With HSE06 + spin-orbit coupling, we obtain for n-type conduction in beta-BaZr(PO$_4$)$_2$ a Seebeck coefficient at 900 K and a carrier concentration of 1e+18 cm⁻³ of -639 μV K⁻¹, a Seebeck coefficient at 900 K and a carrier concentration of 1e+19 cm⁻³ of -441 μV K⁻¹, a Seebeck coefficient at 900 K and a carrier concentration of 1e+20 cm⁻³ of -249 μV K⁻¹ and a Seebeck coefficient at 900 K and a carrier concentration of 1e+21 cm⁻³ of -95 μV K⁻¹.

Calculations on n-type conduction in TlC$_6$OF$_5$ (space group P$\bar{1}$, triclinic) with r2SCAN + spin-orbit coupling yield a Seebeck coefficient at 900 K and a carrier concentration of 1e+18 cm⁻³ of -598 μV K⁻¹, a Seebeck coefficient at 900 K and a carrier concentration of 1e+19 cm⁻³ of -400 μV K⁻¹, a Seebeck coefficient at 900 K and a carrier concentration of 1e+20 cm⁻³ of -210 μV K⁻¹ and a Seebeck coefficient at 900 K and a carrier concentration of 1e+21 cm⁻³ of -67 μV K⁻¹.

With r2SCAN + spin-orbit coupling, we obtain for n-type conduction in ScSiSe$_3$ (space group R$\bar{3}$, rhombohedral) a Seebeck coefficient at 900 K and a carrier concentration of 1e+18 cm⁻³ of -729 μV K⁻¹, a Seebeck coefficient at 900 K and a carrier concentration of 1e+19 cm⁻³ of -536 μV K⁻¹, a Seebeck coefficient at 900 K and a carrier concentration of 1e+20 cm⁻³ of -338 μV K⁻¹ and a Seebeck coefficient at 900 K and a carrier concentration of 1e+21 cm⁻³ of -143 μV K⁻¹.

With r2SCAN + spin-orbit coupling, we obtain for hole transport in Sr$_6$Y$_2$Ga$_4$O$_{15}$ (space group C2, monoclinic) (remark: The holes are so heavy that they may hop rather than move in bands, which the calculation assumes) a Seebeck coefficient at 900 K and a carrier concentration of 1e+18 cm⁻³ of 868 μV K⁻¹, a Seebeck coefficient at 900 K and a carrier concentration of 1e+19 cm⁻³ of 669 μV K⁻¹, a Seebeck coefficient at 900 K and a carrier concentration of 1e+20 cm⁻³ of 471 μV K⁻¹ and a Seebeck coefficient at 900 K and a carrier concentration of 1e+21 cm⁻³ of 274 μV K⁻¹.

Calculations on n-type conduction in potassium metathioborate (space group R$\bar{3}$c, rhombohedral) with r2SCAN + spin-orbit coupling yield a Seebeck coefficient at 900 K and a carrier concentration of 1e+18 cm⁻³ of -778 μV K⁻¹, a Seebeck coefficient at 900 K and a carrier concentration of 1e+19 cm⁻³ of -579 μV K⁻¹, a Seebeck coefficient at 900 K and a carrier concentration of 1e+20 cm⁻³ of -380 μV K⁻¹ and a Seebeck coefficient at 900 K and a carrier concentration of 1e+21 cm⁻³ of -178 μV K⁻¹.

With DFT-HSE06, we obtain for hole transport in RbNdSe$_2$ (space group R$\bar{3}$m, rhombohedral) a Seebeck coefficient at 900 K and a carrier concentration of 1e+18 cm⁻³ of 702 μV K⁻¹, a Seebeck coefficient at 900 K and a carrier concentration of 1e+19 cm⁻³ of 504 μV K⁻¹, a Seebeck coefficient at 900 K and a carrier concentration of 1e+20 cm⁻³ of 310 μV K⁻¹ and a Seebeck coefficient at 900 K and a carrier concentration of 1e+21 cm⁻³ of 147 μV K⁻¹.

Calculations on n-type conduction in C$_4$H$_{14}$Li$_2$O$_{12}$P$_4$ (space group C2/c, monoclinic) with HSE06 + spin-orbit coupling yield a Seebeck coefficient at 900 K and a carrier concentration of 1e+18 cm⁻³ of -594 μV K⁻¹, a Seebeck coefficient at 900 K and a carrier concentration of 1e+19 cm⁻³ of -397 μV K⁻¹, a Seebeck coefficient at 900 K and a carrier concentration of 1e+20 cm⁻³ of -207 μV K⁻¹ and a Seebeck coefficient at 900 K and a carrier concentration of 1e+21 cm⁻³ of -53 μV K⁻¹.

With r2SCAN + spin-orbit coupling, we obtain for hole transport in HfZrON$_2$ (space group I4mm, tetragonal) a Seebeck coefficient at 900 K and a carrier concentration of 1e+18 cm⁻³ of 778 μV K⁻¹, a Seebeck coefficient at 900 K and a carrier concentration of 1e+19 cm⁻³ of 580 μV K⁻¹, a Seebeck coefficient at 900 K and a carrier concentration of 1e+20 cm⁻³ of 382 μV K⁻¹ and a Seebeck coefficient at 900 K and a carrier concentration of 1e+21 cm⁻³ of 185 μV K⁻¹.

With HSE06 + spin-orbit coupling, we obtain for electrons in Hg2OCl (space group C2/c) a Seebeck coefficient at 900 K and a carrier concentration of 1e+18 cm⁻³ of -723 μV K⁻¹, a Seebeck coefficient at 900 K and a carrier concentration of 1e+19 cm⁻³ of -524 μV K⁻¹, a Seebeck coefficient at 900 K and a carrier concentration of 1e+20 cm⁻³ of -326 μV K⁻¹ and a Seebeck coefficient at 900 K and a carrier concentration of 1e+21 cm⁻³ of -132 μV K⁻¹.

With r2SCAN + spin-orbit coupling, we obtain for hole transport in half-Heusler ScAuSn (space group F$\bar{4}$3m, cubic) (remark: The undoped crystal's own electrons and holes change the coefficient by 10 μV/K or more up to 10¹⁹ per cm³ at 300 K, up to 10²⁰ at 600 K and up to 10²⁰ at 900 K, and the second set's often at heavier doping and lower temperature too. Those values, of which some even have their sign reversed, hang on the gap, and on giving electrons and holes the same relaxation time. r2SCAN usually makes a gap too narrow. HSE06 gives these bands a gap of 0.17 eV) a Seebeck coefficient at 900 K and a carrier concentration of 1e+18 cm⁻³ of -26 μV K⁻¹, a Seebeck coefficient at 900 K and a carrier concentration of 1e+19 cm⁻³ of -16 μV K⁻¹, a Seebeck coefficient at 900 K and a carrier concentration of 1e+20 cm⁻³ of 71 μV K⁻¹ and a Seebeck coefficient at 900 K and a carrier concentration of 1e+21 cm⁻³ of 90 μV K⁻¹.

Calculations on n-type conduction in CaRh$_2$O$_4$ (space group Fd$\bar{3}$m, cubic) with HSE06 + spin-orbit coupling yield a Seebeck coefficient at 900 K and a carrier concentration of 1e+18 cm⁻³ of -771 μV K⁻¹, a Seebeck coefficient at 900 K and a carrier concentration of 1e+19 cm⁻³ of -573 μV K⁻¹, a Seebeck coefficient at 900 K and a carrier concentration of 1e+20 cm⁻³ of -375 μV K⁻¹ and a Seebeck coefficient at 900 K and a carrier concentration of 1e+21 cm⁻³ of -185 μV K⁻¹.

With r2SCAN + spin-orbit coupling, we obtain for hole transport in Sr$_2$CaTe$_3$ (space group P$\bar{3}$m1, trigonal) a Seebeck coefficient at 900 K and a carrier concentration of 1e+18 cm⁻³ of 603 μV K⁻¹, a Seebeck coefficient at 900 K and a carrier concentration of 1e+19 cm⁻³ of 406 μV K⁻¹, a Seebeck coefficient at 900 K and a carrier concentration of 1e+20 cm⁻³ of 215 μV K⁻¹ and a Seebeck coefficient at 900 K and a carrier concentration of 1e+21 cm⁻³ of 66 μV K⁻¹.